Computed values

r²SCAN+U shifted to the HSE06 gap run on NiO12P3Ti2 (space group R-3c, rhombohedral) finished: RI (long-wavelength limit) = 2.77, electronic dielectric constant = 7.68, n(589 nm) = 1.77, Δn (long-wavelength limit) = 2.078, Δn(589 nm) = 0.340, threshold energy for direct absorption of 1 per micrometer = 0.50 eV
r²SCAN run on CuCd2F8 (space group C2/m) finished: maximum spin moment within an atomic sphere = 0.64 μB
r²SCAN run on Ag4Mg3Zn2 (space group C2/m, monoclinic) finished: elastic constant C46 = 22.9 GPa
r²SCAN+rVV10 run on Rb2Mg3GeP4 (space group C222) finished: m*_DOS (electrons) = 1.2 mₑ, effective density of states in the conduction band at room temperature = 3.3e+19 cm^-3, energy difference between the first and second conduction bands = 1.60 eV, mh = 0.96 mₑ, mdh* = 1.5 mₑ, NV (300 K) = 4.8e+19 cm^-3